DFT results

- antimonyl iodide (SbOI) (P4/nmm): r²SCAN CBM effective mass 0.30 m_0